Calculated properties

When HCOO adsorbed on the Mo (321) facet is calculated with rev-vdW-DF2, the nearest surface Mo distance from adsorbate O is 2.09 Å, the d(O–C) in the adsorbate is 1.27 Å and the d(C–H) in the adsorbate is 1.10 Å.